Computed values

Q: What does rSCAN give for a N_{O} center (site 2 of 4) in orthorhombic Ba2LaCu3O7 (with 14.3% nitrogen)?
A: The electronic density of states near the Fermi level (within about 0.4 eV) is 0.408 states/eV per atom.

Q: What does DFT-PBEsol give for CoAl(10-10) surface (R-3m) (4.6 Å thin film)?
A: The vacuum work function is 4.4 eV.

Task: estimate the WC result for Cd3HgSe4 (P-43m).
Answer: V/N 29 Å³ per atom

Task: estimate the DFT-r2SCAN result for HfNbZr2Ti2N6 (Amm2).
Answer: V/N 11 Å³ per atom